compound & system & theory & remark & result \\
\hline
GaN & pair made of a missing N atom and a missing Ga atom (VN–VGa), net spin 1 μB at charge +1 and 0 μB at charge 0 & DD-r2SCAN & such values missed their lab check & E_rel (q = +1, from the q = 0 geometry) 0.61 eV; Huang–Rhys factor S for relaxation in charge state +1 from the geometry of charge state 0 14; effective phonon frequency ħΩ for charge state +1 in the +1/0 configuration coordinate diagram 36 meV; E_rel (q = 0, from the q = +1 geometry) 0.68 eV; Huang–Rhys factor S for relaxation in charge state 0 from the geometry of charge state +1 15; effective phonon frequency ħΩ for charge state 0 in the +1/0 configuration coordinate diagram 39 meV \\
4H-SiC & Cu replacing Si (CuSi), on the hexagonal site of Si, net spin 3 μB at charge 0 and 2 μB at charge -1 & HISS & such values missed their lab check & E_rel (q = 0, from the q = -1 geometry) 0.29 eV; Huang–Rhys factor S for relaxation in charge state 0 from the geometry of charge state -1 4.8; effective phonon frequency ħΩ for charge state 0 in the 0/-1 configuration coordinate diagram 50 meV; E_rel (q = -1, from the q = 0 geometry) 0.30 eV; Huang–Rhys factor S for relaxation in charge state -1 from the geometry of charge state 0 4.8; effective phonon frequency ħΩ for charge state -1 in the 0/-1 configuration coordinate diagram 52 meV \\